Calculated properties

Crystal	Symmetry	Case	Theory	Remark	Result
O_i in a-In-Ga-O (In:Ga = 1:5)	-	where, in charge state 0, a peroxide bond joins an O with 1.97 and 2.01 Å bonds to Ga and an O with 1.92 and 2.02 Å bonds to Ga, E_F at the conduction band bottom, referenced to half the energy of O2	HSE06 (relaxed in HSE06)	a learned potential made the glass; not checked against measurements, and a related check on crystals missed; one site in one model	formation energy (charge 0) 0.98 eV; formation energy (charge -1) 0.36 eV; formation energy (charge -2) -1.62 eV
fluorine substituting for oxygen in amorphous Ga2O3	-	site: O, original coordination: 3 Ga (1.81, 1.89, 1.90 Å), Fermi level: CBM, reference states: ½F2 and ½O2	DD-PBE0	a learned potential made the glass; not checked against measurements; one site in one model	formation energy (charge +1) 0.94 eV
ring-C6 adsorbed on Rh(211)	-	ring-C6: a ring of bare carbon atoms	rev-vdW-DF2	this method missed its lab check	formation energy (against CH4(g) and H2(g)) 10.15 eV
Al(acac)(CH3) on the Mo(110) surface	-	acac: acetylacetonate	rev-vdW-DF2	this method missed its lab check	formation energy (against Al(s), CH4(g), H2O(g) and H2(g)) 1.21 eV
CH3CH2CH2 on Al-terminated θ-CuAl2(001)	-	-	rev-vdW-DF2	this method missed its lab check	formation energy (against CH4(g) and H2(g)) 1.43 eV
SiH2F/t-MoSi2(112) (Si-terminated)	-	-	optB88-vdW//rev-vdW-DF2	the same calculation in rev-vdW-DF2 missed its lab check	formation energy (against HF(g), SiH4(g) and H2(g)) -1.97 eV
Zn(acac) adsorbed on Ir(111)	-	acac: acetylacetonate	RPBE//rev-vdW-DF2	the same calculation in rev-vdW-DF2 missed its lab check	formation energy (against Zn(s), CH4(g), H2O(g) and H2(g)) 5.86 eV
near-interfacial V_O in an amorphous Al2O3/SiO2 bilayer, both layers amorphous	-	at a depth of 0.1 Å in amorphous SiO2 from interface 2, with 1 Al and 1 Si nearest neighbors, E_F = E_VBM of a-Al2O3, relative to molecular O2	HSE06	one site in one model; a nearby site is lower; a lower state of another sort isn't counted; includes a wider rearrangement of the stack; not converged with the cell's size; not checked against measurements	formation energy (charge +2) 1.86 eV
F-for-O substitution in amorphous Ga-Zn oxide with 1 Ga to every 2 Zn	-	for E_F at the conduction band minimum and ½F2 and ½O2 reservoirs, at the oxygen site formerly bound to gallium at 1.86 and 1.87 Å and zinc at 2.00 Å	r²SCAN	a learned potential made the glass; not checked against measurements; one site in one model	formation energy (charge +1) -0.44 eV
an O vacancy near the interface of amorphous HfO2 on monolayer WSe2	-	2.0 Å into the amorphous HfO2 from interface 2, at a site bonded to 3 Hf, Fermi level at the VBM of monolayer WSe2, against O2 molecules	HSE06+D3(BJ)	one site in one model; the defect moves or rebonds away from this site; not checked against measurements	formation energy (charge 0) 4.19 eV
interstitial Cl in amorphous In-Zn oxide (In:Zn = 2:1)	-	at a site where it rests at charge -1 as a chloride ion, with Cl bonded to Zn at 2.60 Å, In at 2.62 Å, In at 2.86 Å, Fermi level at the conduction band minimum, against ½Cl2	HSE06	a learned potential made the glass; not checked against measurements; one site in one model; includes a lasting rearrangement of the glass	formation energy (charge -1) -0.98 eV
NiAl	Pm-3m	neutral missing Al atom (v_Al)	optB86b-vdW on r2SCAN geometries	not checked against measurements; the vacancy reconstructs	formation energy (against bulk Al) 2.13 eV
CH3CH2CH2 adsorbed on Si-terminated NbSi2(10-12)	-	-	rev-vdW-DF2	this method missed its lab check	formation energy (against CH4(g) and H2(g)) 1.07 eV
interstitial C near the interface of SiO2 with the ±c faces of 4H-SiC	-	4.2 Å into the 4H-SiC from interface 1, the Si face, (0001), of 4H-SiC against SiO2, bonded to 1 C + 2 Si at charge +2, bonded to 1 C + 3 Si at charge -2, Fermi level at the VBM of 4H-SiC, against graphite	HSE06	one site in one model; not checked against measurements	formation energy (charge +2) 3.76 eV
chlorine substituting for oxygen in amorphous indium gallium zinc oxide (In:Ga:Zn = 1:1:2)	-	O site, original bond lengths Ga–O 1.90 Å, Zn–O 2.08 and 2.25 Å, In–O 2.09 Å, E_F at the CBM, referenced to ½Cl2 and ½O2	HSE06 (relaxed in HSE06)	a learned potential made the glass; not checked against measurements; one site in one model	formation energy (charge +1) 1.66 eV
CH3C(CH3)N adsorbed on Ni(111)	-	-	RPBE//rev-vdW-DF2	the same calculation in rev-vdW-DF2 missed its lab check	formation energy (against CH4(g), NH3(g) and H2(g)) 3.22 eV
N on O's site in amorphous In-Ga oxide (In:Ga = 1:1)	-	mean over sites, Fermi level at the conduction band minimum, against ½N2 and ½O2	r²SCAN	a learned potential made the glass; not checked against measurements, and a related check on crystals missed; a single hole may be bound too weakly	formation energy (charge 0) 4.63 eV
Rh(CH2CHCH2)2 adsorbed on Al/Rh-terminated RhAl(110)	-	-	optB88-vdW//rev-vdW-DF2	the same calculation in rev-vdW-DF2 missed its lab check	formation energy (against Rh(s), CH4(g) and H2(g)) 5.08 eV
interstitial O in amorphous In-Ga-Zn oxide (In:Ga:Zn = 1:4:1)	-	at a site where it rests at charge 0 as a peroxide ion, with O bonded to In at 2.19 Å, In at 2.19 Å, and O bonded to Ga at 1.87 Å, In at 2.27 Å, Fermi level at the conduction band minimum, against ½O2	HSE06 (relaxed in HSE06)	a learned potential made the glass; not checked against measurements, and a related check on crystals missed; one site in one model; includes a lasting rearrangement of the glass; a lower form of another sort isn't counted	formation energy (charge -1) -0.60 eV
N_O defect in amorphous InGaZnO4 with a low mass density of 5.24 g cm⁻³	-	for E_F at the conduction band minimum and ½N2 and ½O2 reservoirs, at the oxygen site formerly bound to gallium at 1.81 and 1.85 Å and zinc at 2.01 Å	HISS	a learned potential made the glass; not checked against measurements, and a related check on crystals missed; one site in one model; may include the glass's own relaxation	formation energy (charge +1) 6.51 eV
Hf(NH2)I on Hf/N-terminated HfN(100)	-	-	RPBE//rev-vdW-DF2	the same calculation in rev-vdW-DF2 missed its lab check; the program warned about an electronic state	formation energy (against Hf(s), HI(g), NH3(g) and H2(g)) -2.36 eV
near-interfacial V_O in an amorphous HfO2/Al2O3 bilayer, both layers amorphous	-	at a depth of 0.3 Å in amorphous Al2O3 from interface 2, with 1 Al and 2 Hf nearest neighbors, E_F = E_VBM of a-HfO2, relative to molecular O2	HISS	one site in one model; not checked against measurements	formation energy (charge +1) 2.70 eV; formation energy (charge 0) 6.62 eV
CH3CH2CH2CH adsorbed on the Al-terminated (110) surface of γ-TiAl	-	-	r2SCAN+rVV10//rev-vdW-DF2	the same calculation in rev-vdW-DF2 missed its lab check; the slab's lower magnetic state isn't used	formation energy (against CH4(g) and H2(g)) 2.71 eV
cyclo[CH(SiH2)CHCHCHCH](ads) on CoSi(100), Co/Si-terminated	-	-	rev-vdW-DF2	this method missed its lab check	formation energy (against SiH4(g), CH4(g) and H2(g)) 3.38 eV